Calculated properties

- Sc6SnS4 (Cmcm): r²SCAN spectral width of the hyperbolic regime 0.00 eV, average imaginary part of the interband relative permittivity (800–2500 nm) 36
- Ti6NiRh (I4/mmm): r²SCAN spectral width of the hyperbolic regime 0.00 eV, average imaginary part of the interband relative permittivity (800–2500 nm) 51